Calculated properties

Ba3SiO5 in I4/mcm by r2SCAN -> density 5.75 g/cm³, energy above competing phases -5 meV/atom, cohesive energy 5.93 eV/atom
rucklidgeite (PbBi2Te4) in R-3m by Boltzmann equation in r2SCAN+rVV10 -> share of the lattice thermal conductivity that is tunnelling between modes at 300 K by the Boltzmann equation in r2SCAN 11.41 %, ratio of the best direction's lattice thermal conductivity to the worst's at 300 K by the Boltzmann equation in r2SCAN 2.08, lattice thermal conductivity in its worst direction at 300 K by the Boltzmann equation in r2SCAN 0.75 W/(m K), mean width of the phonons, as a share of their frequency, at 300 K by the Boltzmann equation in r2SCAN 2.51 %, mean lattice thermal conductivity at 300 K by the Boltzmann equation in r2SCAN 1.28 W/(m K)
scheelite-type SrWO4 by strained cells' levels (r2SCAN, without spin-orbit coupling) -> electrons' deformation potential 0.8 eV
trigonal Sc2V4O9 in P-3c1 by r2SCAN -> largest atomic moment 1.46 μB, magnetisation 0.00 T, lead of parallel spins over the best other order -18 meV per magnetic atom
orthorhombic SrV3O7 in Pmmn by r2SCAN+DMFT at 600 K with no U on the anions, paramagnetic, at long wavelengths -> long-wave refractive index by DMFT 2.111
monoclinic RbAg2Te2 in P21/m by r2SCAN+rVV10 -> density 6.48 g/cm³, energy above competing phases 27 meV/atom, cohesive energy 2.92 eV/atom, states at Fermi level 0.15 per eV per atom
Y3GaO6 in Cmc21 by Boltzmann equation in r2SCAN -> share of the lattice thermal conductivity that is tunnelling between modes at 300 K by the Boltzmann equation in r2SCAN 7.74 %, ratio of the lattice thermal conductivity in r2SCAN at 300 K in the best direction to that in the worst 1.66, lattice thermal conductivity in r2SCAN at 300 K in the worst direction 4.37 W/(m K), mean width of the phonons, as a share of their frequency, in r2SCAN at 300 K 1.8 %, mean lattice thermal conductivity at 300 K by the Boltzmann equation in r2SCAN 5.73 W/(m K)
monoclinic Ba2Pd(AsO4)2 in C2/m by r2SCAN -> density 4.79 g/cm³, energy above competing phases 13 meV/atom, cohesive energy 4.82 eV/atom
MnCuGa in P63/mmc, (10-12) surface by r2SCAN -> surface energy 1.3 J/m²
tetragonal HgBeSe2 in I-42d by phonons at Γ and the response to a field (r2SCAN) -> static permittivity, as AMSET was given it 15.5, polar phonon's effective energy 16 meV
tetragonal YPd5Al2 in I4/mmm by r2SCAN+rVV10 -> density 9.02 g/cm³, energy above competing phases -38 meV/atom, cohesive energy 5.21 eV/atom, states at Fermi level 0.23 per eV per atom
Y6WO12 in R-3 by AMSET without the carriers' screening of phonons (r2SCAN's bands fitted to HSE06's, with spin-orbit coupling) -> mobility of electrons at 900 K by AMSET 0.0 cm²/(V s), peak power factor with electrons at 900 K by AMSET 0.2 μW/(cm K²), Seebeck coefficient with 10¹⁹ electrons per cm³ at 900 K by AMSET -618 μV/K, peak figure of merit with electrons at 900 K for an assumed lattice 0.02, mobility of electrons at 900 K by AMSET along the second-best axis 0.0 cm²/(V s), rate at which polar phonons scatter electrons in the pure crystal at 900 K 311.4 per ps
Zr2Te3 in R-3 by r2SCAN -> width of the hyperbolic range of photon energy 0.06 eV, chroma C* 4, lightness L* 65, redness a* 3, yellowness b* 2, least plasma energy over polarisations 0.78 eV
hexagonal LaRh3Ge2 in P63/mmc by r2SCAN -> density 9.28 g/cm³, energy above competing phases 125 meV/atom, cohesive energy 5.45 eV/atom, states at Fermi level 0.51 per eV per atom
tetragonal BaLa8Co4 in I4/m by r2SCAN -> volume 32 Å³ per atom
rhombohedral HgIn4P4S in R3m by r2SCAN+rVV10 -> net moment 0.0 μB per atom
monoclinic Be2Ge2As3P in C2 by r2SCAN+rVV10 -> largest acousto-optic figure of merit for longitudinal sound 18.03 10⁻¹⁵ s³/kg, largest Brillouin figure n⁷p²/ρv 143 10⁻⁹ m² s/kg, change of the mean refractive index with pressure -7.94 10⁻³ per GPa, largest stress-optic coefficient 17.1 per TPa
YAlO3 perovskite by r2SCAN+rVV10 -> shear modulus 127 GPa, Young's modulus 319 GPa
Pb3SnTe4 in R-3m, temperature: 600, bands: hse06, carriers: holes, doping: 19 by strained cells' levels (r2SCAN, without spin-orbit coupling) -> holes' deformation potential 3.6 eV
wurtzite CdS in P63mc by strained cells' stresses (r2SCAN) -> longitudinal modulus, as AMSET was given it 83 GPa
tetragonal Mg4TeSe2S (114) in P-4m2 by r2SCAN -> ionization potential 6.0 eV
3R β-CuSCN by r2SCAN+rVV10 with independent particles and HSE06's gap, where absorption reaches 1 per μm (remark: by direct transitions alone, 0.52 eV above the indirect gap) -> photon energy at which absorption reaches 1 per μm 3.83 eV
KAu3Cd2 in Cmcm, (011) surface by r2SCAN -> surface energy 0.6 J/m²
triclinic LaN2 in P-1 by HSE06 -> theoretical band gap 0.0 eV
orthorhombic ZnAlAsS in Pmn21 by DD-RSH-CAM with spin-orbit coupling -> theoretical excess of the least direct gap over the band gap by DD-RSH-CAM 0.03 eV
trigonal ordered CdSe0.5S0.5 in P3m1 by the Wannier-Mott model (on r2SCAN's masses and permittivity) -> binding energy of the exciton by the Wannier-Mott model 0.036 eV, radius of the exciton by the Wannier-Mott model 33.9 Å
Y2ZrO5 in Pnma by DD-RSH-CAM with spin-orbit coupling -> theoretical band gap 6.8 eV
Bi3GaO6 in Cmc21 by r2SCANh -> energy of formation -1.4 eV per atom
tetragonal Fe5Ge2B in I4/mcm by r2SCAN -> ratio of the second-greatest to the greatest of the three principal plasma energies 0.89, share of sunlight that a flat surface absorbs 40 %, transmittance of daylight through a film 10 nm thick 24 %, plasmonic quality −ε1/ε2 at 633 nm 0.18, reflectance at 633 nm 59 %, contrast of the reflectance between polarisations at 633 nm 1 points
rhombohedral La4Ti2SnO12 in R-3 by a fit to the RPA's screening (on r2SCAN's bands) -> inverse range of the screening 1.45 Å⁻¹
Mg4Te3Se in P-43m by r2SCAN+rVV10 -> net moment 0.0 μB per atom
orthorhombic TaO(AsO4) in Pnma by HSE06 -> theoretical band gap 4.8 eV